adatom of H on free-standing monolayer WSe2 (2H) under 2% biaxial compression
functional: HSE06 hybrid DFT
remark: the same atoms are lower as another defect; such sites, shapes and spins missed their lab check
Δz of H above the outermost atomic plane (q = 0): 1.15 angstrom
q_Bader(H), charge state 0: -0.08 e
M_tot (spin only, q = -1): 0.0 μB
nearest-neighbor H–Se distance in charge state -1: 1.65 angstrom
Δz of H above the outermost atomic plane (q = -1): 1.19 angstrom
q_Bader(H), charge state -1: -0.20 e